DFT results

Within spin-polarised G0W0@r2SCAN+U (with r2SCAN+U's spin-orbit coupling added), NiPd3O6 in Pbam (start: r²SCAN+U) is found to have an E(lowest unoccupied d) − EC (G₀W₀/r²SCAN+U, with SOC) of 0.00 eV.